Calculated properties

Crystal & System & Theory & Remark & Result \\
\hline
amorphous SiO2 slab bearing 4.1 OH per square nanometer of surface & band of the rock of SiH2 bonded to I and O (mixed with the skeletal bend at SiH2 bonded to I and O; twist of SiH2 bonded to I and O; one mode per cell) at the reacting site after the step O-H* + SiH2I2 → O-SiH2I* + HI, lateral cell size 1.5 nm² & rev-vdW-DF2 & not checked against measurements; one small patch, and a learned potential made the glass; the product may have lower forms & IR intensity per cell from the dynamic dipole normal to the surface 3.2 km/mol \\
Si (001) (2×1 phase, H-capped elsewhere) & band of the umbrella of SiH3 bonded to Si (mixed with the umbrella of SiH3 bonded to Ge; one mode per cell) at the reacting site after the step Si2H6(g) → SiH3* + SiH3* (at neighbouring atoms of two dimers in one row (bare Si and bare Ge)), lateral cell size 2.4 nm² & DFT-PBEsol & not checked against measurements; the product may have lower forms; rough, from few k-points & I_IR per cell (in-plane, x + y) 250 km/mol \\